compound	space group	system	functional	remark	result
monoclinic SiSe2	P2_1/c, #14	N replacing Se, 4e (0.49, 0.19, 0.73)	r2SCAN+rVV10 with HSE06 band edges	further charges may be stable	no. of unpaired electrons for defect charge 0 1; no. of unpaired electrons for defect charge -1 0.00
tetragonal Ag2BeGeSe4	I-4, #82	Se vacancy	r2SCAN with HSE06 band edges	-	no. of unpaired electrons for defect charge +2 0.00; no. of unpaired electrons for defect charge +1 1; no. of unpaired electrons for defect charge 0 0.00; no. of unpaired electrons for defect charge -2 0.00
tetragonal AgAlSiSe4	I-4, #82	P replacing Si	r2SCAN+rVV10 with HSE06 band edges	-	no. of unpaired electrons for defect charge +1 0.00; no. of unpaired electrons for defect charge 0 1; no. of unpaired electrons for defect charge -1 0.00
monoclinic Ag2Al2Te3S	C2, #5	Mg replacing Al	r2SCAN+rVV10 with HSE06 band edges	-	no. of unpaired electrons for defect charge 0 1; no. of unpaired electrons for defect charge -1 0.00
cubic SrLa2O4	Fd-3m, #227	Mg replacing La	r2SCAN with HSE06 band edges	further charges may be stable	no. of unpaired electrons for defect charge +1 0.00; no. of unpaired electrons for defect charge 0 1; no. of unpaired electrons for defect charge -1 0.00
orthorhombic Mg2SiO4	Cmc2_1, #36	F replacing O, position 4a, x/a = 0, y/b = 0.45, z/c = 0.98	r2SCAN with HSE06 band edges	-	no. of unpaired electrons for defect charge +1 0.00; no. of unpaired electrons for defect charge 0 1; no. of unpaired electrons for defect charge -1 0.00
3C-SiC	F-43m	Be on Si's site	r2SCAN with HSE06 band edges	further charges may be stable	no. of unpaired electrons for defect charge -1 1; no. of unpaired electrons for defect charge -2 0.00
trigonal SrAs2O6	P-31m, #162	Li replacing Sr	r2SCAN with HSE06 band edges	-	no. of unpaired electrons for defect charge +1 0.00; no. of unpaired electrons for defect charge 0 1; no. of unpaired electrons for defect charge -1 0.00
tetragonal Sr4Bi2O	I4/mmm, #139	Bi vacancy	r2SCAN+rVV10 with HSE06 band edges	By its imaginary polar vibration the perfect crystal would distort at 0 K, and these numbers are for the undistorted form	no. of unpaired electrons for defect charge +2 1; no. of unpaired electrons for defect charge +1 0.00
rhombohedral BaMg(CO3)2	R-3c, #167	native Mg interstitial	r2SCAN with HSE06 band edges	further charges may be stable	no. of unpaired electrons for defect charge +2 0.00; no. of unpaired electrons for defect charge +1 1; no. of unpaired electrons for defect charge 0 0.00
monoclinic TiSn9O20	C2/m, #12	N replacing O, atomic position 4i: 0.06, 0, 0.25	r2SCAN with HSE06 band edges	further charges may be stable	no. of unpaired electrons for defect charge 0 1; no. of unpaired electrons for defect charge -1 0.00
tetragonal Rb2NaHoF6	I4/m, #87	Na-on-Rb antisite	r2SCAN with HSE06 band edges	-	no. of unpaired electrons for defect charge +1 1; no. of unpaired electrons for defect charge 0 0.00; no. of unpaired electrons for defect charge -1 1